Computed values

Calculations on KBi2NbO6 (space group C2/m, monoclinic) with MS2 (remark: doubtful: it includes the strain energy of another functional's geometry) yield a ΔHf of -2.0 eV atom⁻¹. Calculations on Y5Lu3Sb8 (space group R-3m, rhombohedral) with DFT-r2SCAN yield a ΔHf of -1.3 eV atom⁻¹.